DFT results

InGaZnO4 (amorphous), O atom (bonded to 1 In, 1 Ga and 1 Zn; 3.19 Å from the defect) at an O vacancy holding one H (charge -1; as H on metal; the missing O was bonded to 1 In, 1 Ga and 2 Zn; nearest metals Ga at 2.0 Å, In at 2.1 Å, Zn at 2.3 Å, Zn at 2.4 Å and In at 3.6 Å)
functional: LAK on r2SCAN geometries
remark: such values missed their lab check; a learned potential made the glass; it may ionize in a larger cell; metals trap two of the electrons, and in HSE06 such forms are almost never as stable as charge +1
quadrupole coupling C_Q of ¹⁷O: 3.51 MHz

amorphous SiO2 with a methylated surface, used as a model of SiOCH, having 2.8 Si-CH3 and 1.4 OH per square nanometer, full inhibitor layer of butylphosphonic acid (bound by BuPO3H2 + OH* → PC4H10O3* + H2O), A = 1.45 nm², θ = 0.7 molecules nm⁻²
functional: r2SCAN+rVV10
remark: another form might fill its gaps; one patch of a glass that a learned potential made; the slab may have a lower form
highest occupied level of the slab (relative to vacuum): -7.03 eV
lowest unoccupied level of the slab (relative to vacuum): -1.08 eV